Compound, Theory, Remark, log10 of the backward rate constant in site⁻¹ s⁻¹ at 300 °C and unit coverages
the reaction CNH2* → NH2* + C* on Mo(111), harmonic transition-state theory on rev-vdW-DF2, this method missed its lab check on barriers; a lower minimum than the products' lies just after the saddle, 0.1